Computed values

TbCrSi (P-62m), (20-21) surface | DFT-r2SCAN | surface energy γ 1.52 J/m^2
triclinic Sc$_{17}$Mo$_3$TcO$_{35}$F (P1) | DFT-r2SCAN | formation energy from the elements -3.39 eV per atom